DFT results

We ran PBE+D3 on the zinc-blende InP(110) surface (F-43m, cubic) (slab thickness = 10.3 Å) and found that its electron affinity (EA) is 4.04 eV. Measurements on it find an electron affinity of 4.38 eV (single crystal, (110) face, photoelectric threshold minus gap).
When the LiBC(11-20) surface (P6_3/mmc, hexagonal) (slab thickness = 4.1 Å) is calculated with DFT (r2SCAN), the electron affinity (EA) is 3.43 eV.
When the Al2InAs3(11-20) surface (P3m1, trigonal) (slab thickness = 8.2 Å) is calculated with DFT-PBEsol, the electron affinity (EA) is 4.16 eV.
We ran HSE06@PBE on the (110) surface of SiCO4 (C2221) (4.4 Å film) and found that its electron affinity (EA) is 1.56 eV.